According to PBEsol, Cs2AuH5 in #107 (remark: doubtful) has an orientationally averaged electronic relative permittivity εr,∞ of 3.294 and a long-wavelength refractive index n∞ averaged over polarisation directions of 1.815.
At the r2SCAN level, an indium-on-scandium substitution (In_Sc) (8-fold site) in Sc5Sb3S in #193 (doped with 5% indium) shows a density of states within about 0.4 eV of the Fermi energy of 0.672 states/eV per atom.
According to PET-OMat-S (machine-learned potential), a nickel-on-palladium substitution (Ni_Pd) (5-fold site) in MgPd4Sn2 in #166 (substitution level 1/16) has a substitution energy of 0.87 eV.
According to HSE06, a neutral manganese antisite on the strontium site (Mn_Sr) (site 3 of 3) in Sr3Mn2FeO9 in #156 (vs. pure elements, 45 atoms/cell) (remark: doubtful: it includes the strain energy of another functional's geometry) has a formation energy E_f of 2.81 eV.
According to PET-OMat-S (machine-learned potential), a VNi(110) slab in #123 (t_film = 8.8 Å) has a surface energy per unit area of 2.69 J m⁻².
According to optB88-vdW, a sheet of BiAsSe3 in #160 (2 monolayers) (remark: doubtful) has an E_vac − E_VBM of 5.81 eV.
According to SevenNet-0 (machine-learned potential), SrNi2F6 in #162 (remark: without LO-TO splitting) has a highest-frequency Γ mode without LO–TO splitting of 421 cm⁻¹.
At the HISS level, CaVF5 in #15 shows a calculated widest band gap in the vicinity of the Fermi level of 5.047 eV, a calculated highest occupied to lowest unoccupied eigenvalue gap of 5.047 eV and a highest spin magnetic moment among all atomic sites of 1.640 μB.
According to LDA, a (10-11) film of PtAg (thickness ≈ 9 Å, indexed as {20-21} in the underlying hexagonal cell, Cu substituted for the outermost Ag) has a density of states within about 0.2 eV of the Fermi energy of 0.816 states/eV per atom.
At the PBEsol level, Sr2FePtSn6 in Amm2 shows an avg. distance from Pt to its 5 NNs of 2.649 Å.
According to r2SCAN+D3(BJ)+SOC, a neutral silicon vacancy (V_Si) (site 3 of 8) in Si2CGe in #8 (supercell size: 48 atoms) has a density of states within about 0.4 eV of the Fermi energy of 0.159 states/eV per atom.
At the HSE06+D3 level, a sheet of Hf3S3Se2Te in R3 (1 layer) shows an E_vac − E_CBM of 4.72 eV.